compound; space group; theory; elastic constant C44 [GPa]; Poisson's ratio (Hill average)
germanium disulphide (GeS₂); P4₂/nmc; MACE-MPA-0+D3(BJ) (machine-learned potential); 2.01; 0.272